Computed values

crystal  system  theory  remark  result
bare W(110)  ordered monolayer of the alcohol C12H26O (R-OH → RO* + ½ H2, R = dodecyl), 4.72 molecules per nm², 1 per cell  r2SCAN+rVV10 on rev-vdW-DF2 geometries  not checked against measurements  reaction energy per molecule (from the uncoated surface and the gas, negative if favourable) -2.55 eV; work function of the uncoated surface 5.02 eV
clean Cu(100)  ordered monolayer of the thiol C4H10S (R-SH → RS* + ½ H2, R = butyl), grafting density 3.94 molecules/nm², 1 per simulation cell  optB88-vdW on rev-vdW-DF2 geometries  not checked against measurements; without the metal adatoms that real thiolates bind  reaction energy per molecule (from the uncoated surface and the gas, negative if favourable) -1.79 eV
clean Mo(110)  ordered monolayer of the thiol C18H38S (R-SH → RS* + ½ H2, R = octadecyl), grafting density 3.58 molecules/nm², 1 per simulation cell  optB88-vdW on rev-vdW-DF2 geometries  not checked against measurements  reaction energy per molecule (from the uncoated surface and the gas, negative if favourable) -4.55 eV
bare Cu2O(111)  ordered monolayer of the carboxylic acid C19H38O2 (R-COOH → RCOO* + H*, R = octadecyl, H* on a surface anion), 3.23 molecules per nm², 1 per cell  optB88-vdW on rev-vdW-DF2 geometries  not checked against measurements; a non-stoichiometric surface may be more stable; protons moved, so the layer isn't quite the equation's product; includes a rearrangement of the surface  reaction energy per molecule (from the uncoated surface and the gas, negative if favourable) -3.52 eV
pristine (0001) face of the α polymorph of Al2O3  ordered monolayer of the amine C10H6F17N (R-NH2 → RNH2*, R = 1H,1H,2H,2H-perfluorodecyl), grafting density 2.04 molecules/nm², 2 per simulation cell  BEEF-vdW on rev-vdW-DF2 geometries  not checked against measurements  reaction energy per molecule (from the uncoated surface and the gas, negative if favourable) -2.47 eV
clean Co(0001)  ordered monolayer of the thiol C2H6S (R-SH → RS* + ½ H2, R = ethyl), grafting density 4.76 molecules/nm², 1 per simulation cell  optB88-vdW on rev-vdW-DF2 geometries  not checked against measurements  reaction energy per molecule (from the uncoated surface and the gas, negative if favourable) -1.79 eV
bare anatase TiO2(101)  ordered monolayer of the amine C4H11N (R-NH2 → RNH2*, R = butyl), 3.45 molecules per nm², 2 per cell  r2SCAN+rVV10 on rev-vdW-DF2 geometries  not checked against measurements  reaction energy per molecule (from the uncoated surface and the gas, negative if favourable) -1.58 eV
clean Ru(0001)  ordered monolayer of the amine C6H7N (R-NH2 → RNH2*, R = phenyl), grafting density 3.97 molecules/nm², 2 per simulation cell  BEEF-vdW on rev-vdW-DF2 geometries  not checked against measurements  reaction energy per molecule (from the uncoated surface and the gas, negative if favourable) -0.70 eV; work function of the uncoated surface 5.23 eV
bare monoclinic HfO2(001)  ordered monolayer of the thiol C11H24S (R-SH → RS* + H*, R = undecyl, H* on a surface anion), 2.53 molecules per nm², 2 per cell  BEEF-vdW on rev-vdW-DF2 geometries  not checked against measurements; includes a rearrangement of the surface  reaction energy per molecule (from the uncoated surface and the gas, negative if favourable) -1.77 eV